First-principles data

* cubic WFe₂Be in Fm3̄m, cubic: PBEsol net moment 0.0 μB per atom
* PdGeI6 in R-3: rev-vdW-DF2 net moment 0.0 μB per atom
* monoclinic ZnNiS₂ in Pc, monoclinic: r2SCAN net moment 0.0 μB per atom
* cubic Ba₂PbTiO₆ in Fm3̄m, cubic: HSE06 net moment 0.0 μB per atom
* RbNaY2O4 in P2/m: r2SCAN net moment 0.0 μB per atom
* hexagonal LuPt₃B₂ in P6/mmm, hexagonal: r2SCAN net moment 0.0 μB per atom
* orthorhombic MoRhAs in Pnma, orthorhombic: r2SCAN net moment 0.0 μB per atom
* orthorhombic Be₃MnN₄ in Pmn2₁, orthorhombic: PBE net moment 0.1 μB per atom